First-principles data

formula  symmetry  case  method  result
ThK4O4  #12  -  HSEsol+SOC  computed direct band gap 2.643 eV
GaY3N  #166  point defect Al_Ga, 1 out of 7  PBEsol  energy of substitution 0.34 eV